hexagonal GaN, iron on the gallium site paired with zinc on the gallium site, charge 0, spin 2, about C1 symmetry, nucleus: Zn with 4 N at 1.99 to 2.13 Å, part of the defect, 3.19 Å from the atom with the most spin by HSE06 hybrid DFT (remark: the isotropic part lacks core polarization) → isotropic ⁶⁷Zn hyperfine coupling a 7.19 MHz, axial ⁶⁷Zn hyperfine coupling b (A∥ = a + 2b) -0.54 MHz
wurtzite ZnO in P6_3mc, No. 186, nitrogen on the oxygen site paired with interstitial lithium, charge +1, spin 1/2, about Cs symmetry, nucleus: Zn with 3 O at 1.93 to 1.94 Å and 1 N at 2.18 Å, 2.18 Å from the atom with the most spin by DD-PBE0 on HSE06 geometries (remark: the isotropic part lacks core polarization) → isotropic ⁶⁷Zn hyperfine coupling a -14.2 MHz, axial ⁶⁷Zn hyperfine coupling b (A∥ = a + 2b) 9.17 MHz
wurtzite AlN, lithium on the aluminum site paired with zinc on the aluminum site, charge 0, spin 3/2, about Cs symmetry, nucleus: Zn with 4 N at 1.98 to 2.04 Å, part of the defect, 3.78 Å from the atom with the most spin by r2SCAN on HSE06 geometries (remark: the isotropic part lacks core polarization) → isotropic ⁶⁷Zn hyperfine coupling a -12.4 MHz, axial ⁶⁷Zn hyperfine coupling b (A∥ = a + 2b) 2.47 MHz